Task: estimate the transition-state theory on optB88-vdW//r2SCAN+rVV10 result for the reaction N-H* + MoOCl4 → N-MoOCl3* + HCl on α-cristobalite SiO2(101) with 4.9 NH2 per nm² (1.63 nm² cell, gas at 10 Pa) (remark: r2SCAN+rVV10 missed its lab check on sticking probabilities; the slab has a lower form; the surface is metastable, as it has a lower form).
Answer: Arrhenius activation energy at 250 °C, relative to the adsorbed state 0.72 eV, base-10 logarithm of the unimolecular rate constant from the adsorbed state in s⁻¹ at 250 °C 5.2 and decadic logarithm of the reaction probability per incident molecule at 250 °C -0.9

Q: What does transition-state theory on optB88-vdW//r2SCAN+rVV10 give for the reaction O-H* + SiMe2(nOct)(NMe2) → O-SiMe2(nOct)* + HNMe2 (SiMe2(nOct)(NMe2) = (dimethylamino)dimethyl(octyl)silane) on amorphous HfO2 surface with an OH density of 6.7 nm⁻² (2.39 nm² surface unit cell, gas-phase pressure of 10 Pa) (remark: r2SCAN+rVV10 missed its lab check on sticking probabilities; a lower path may exist; includes a rearrangement of the surface; one patch of a glass that a learned potential made)?
A: The Arrhenius activation energy at 250 °C, relative to the adsorbed state is 1.63 eV and the base-10 logarithm of the unimolecular rate constant from the adsorbed state in s⁻¹ at 250 °C is -5.6.